First-principles data

HSE06 predicts that Sr2Ag2PAs in P-6m2, hexagonal (remark: without LO-TO splitting) has a highest-frequency Γ mode without LO–TO splitting of 217 1/cm.
GFN1-xTB (tight binding) gives B3N2P in I-4m2, tetragonal (under an applied pressure of 3 GPa) (remark: without LO-TO splitting) a highest-frequency Γ mode without LO–TO splitting of 999 1/cm.
r2SCAN gives aluminium niobate in I4_1md, tetragonal (remark: without LO-TO splitting) a highest-frequency Γ mode without LO–TO splitting of 867 1/cm.
PBEsol gives strontium orthosilicate in I4/mmm, tetragonal (keeping the Ca2SiO4 lattice) (remark: without LO-TO splitting) a highest-frequency Γ mode without LO–TO splitting of 741 1/cm.
PBEsol predicts that Sn2ZnSSe2 in P3m1, trigonal (remark: without LO-TO splitting) has a highest-frequency Γ mode without LO–TO splitting of 317 1/cm.
PBEsol predicts that Mg2CaBN3 in P6_3/mmc, hexagonal (-1% biaxial strain parallel to (0001)) (remark: without LO-TO splitting) has a highest-frequency Γ mode without LO–TO splitting of 1729 1/cm.
PBEsol gives NbPtIn in F-43m, cubic (remark: without LO-TO splitting) a highest-frequency Γ mode without LO–TO splitting of 189 1/cm.
PBEsol gives Au2Ag8InSb in C2/m (at 5 GPa) (remark: without LO-TO splitting) a highest-frequency Γ mode without LO–TO splitting of 181 1/cm.